Calculated properties

formula  case  functional  remark  result
bare Ru(0001)  surface Ru atom (bonded to 9 Ru, and to C of the adsorbate; level with the adsorbate-free surface's top heavy atom; one of 3 alike) beside the adsorbed product of the step GaMe3 → GaMe2* + Me*, coverage 0.99 per nm²  PBEsol ΔSCF on r2SCAN+rVV10 geometries  its lab check passed, but had no case like this; the product may have lower forms  binding energy of the Ru 3d5/2 photoemission line (zero at the Fermi level, calibrated using one measured line) 279.81 eV; Ru 3d5/2 BE shift from the substrate signal -0.18 eV
α-cristobalite SiO2(101) slab with single (Q3) silanols at a coverage of 4.9 nm⁻²  Ru atom (in C7H9Ru; bonded to 5 C, and to 2 O of the surface) of the adsorbed product of the step O-H* + Ru(EtCp)(dmpd) → O-Ru(EtCp)* + Hdmpd (dmpd = 2,4-dimethylpentadienyl), surface coverage 0.61 nm⁻²  PBEsol ΔSCF on r2SCAN+rVV10 geometries  its lab check passed, but had no case like this; its calibration, in a metal, may not carry over; the product may have lower forms; less sure for a transition metal in a compound  Ru 3d5/2 core-electron binding energy (CEBE) from the adsorbate-free substrate's vacuum level on a scale anchored to one measured line 286.06 eV
bare RuAl(110) surface  surface Ru atom (bonded to H, 6 Al and 4 Ru, and to C of the adsorbate; 0.1 Å above the adsorbate-free surface's top heavy atom; one of 2 alike) beside reacted GaEt3 (split into C2H5Ga (on Al and Ru) and 2 × C2H5 (on Ru)), surface coverage 1.00 nm⁻²  PBEsol ΔSCF on r2SCAN+rVV10 geometries  its lab check passed, but had no case like this; its calibration, in a metal, may not carry over; other products may be lower  binding energy of the Ru 3d5/2 photoemission line (zero at the Fermi level, calibrated using one measured line) 278.75 eV
hydroxylated α-Al2O3(0001) surface with 15.3 bridging OH groups per nm²  Ru atom (in C7H9Ru; bonded to 5 C, and to 3 O of the surface) of the adsorbed product of the step O-H* + Ru(EtCp)2 → O-Ru(EtCp)* + EtCpH, surface coverage 0.73 nm⁻²  r2SCAN ΔSCF on r2SCAN+rVV10 geometries  its lab check passed, but had no case like this; its calibration, in a metal, may not carry over; the product may have lower forms; less sure for a transition metal in a compound  Ru 3d5/2 core-electron binding energy (CEBE) from the adsorbate-free substrate's vacuum level on a scale anchored to one measured line 284.34 eV
bare W(110)  Ru atom (bonded to 4 O) of intact adsorbed RuO4, coverage 0.88 per nm²  RPBE ΔSCF on r2SCAN+rVV10 geometries  its lab check passed, but had no case like this; partly dissociated, with a bond stretched by over 18%; its calibration, in a metal, may not carry over; at best metastable, as a reacted form is lower; less sure for a transition metal in a compound  binding energy of the Ru 3d5/2 photoemission line (zero at the Fermi level, calibrated using one measured line) 280.69 eV
bare amorphous InGaZnO4  Ru atom (bonded to 10 C, and to In of the surface) of intact adsorbed RuCp2, coverage 0.86 per nm²  HSE06 ΔSCF on r2SCAN+rVV10 geometries  its lab check passed, but had no case like this; one small patch, and a learned potential made the glass; its calibration, in a metal, may not carry over; a bond of the surface opens; less sure for a transition metal in a compound  Ru 3d5/2 core-electron binding energy (CEBE) from the adsorbate-free substrate's vacuum level on a scale anchored to one measured line 287.46 eV